Computed values

Task: estimate the DFT-r2SCAN result for CrC (Cmcm).
Answer: mean atomic volume 8.1 Å3/atom

Q: What does DFT-r2SCAN give for CuBS2 (P21)?
A: The mean atomic volume is 15.8 Å3/atom.